DFT results

| Crystal | Space group | System | Theory | Result |
|---|---|---|---|---|
| ZrNTe | R-3m | - | r²SCAN | mass per unit volume 6.04 g cm⁻³; decomposition energy ΔEd (compound minus competing phases) 51 meV per atom; E_coh 5.57 eV/atom; Fermi-level density of states 0.41 per eV per atom |
| TiVO4 | P21/m | (011) surface | r2SCAN+rVV10 | valence band maximum below the vacuum level 5.51 eV |
| tetragonal Cd2Nb2O7 | I-42d | - | HSEsol | magnetic moment 0.00 μB per atom |
| cubic ScTiW2 | Fm-3m | (311) facet | r²SCAN | E_vac − EF 3.36 eV |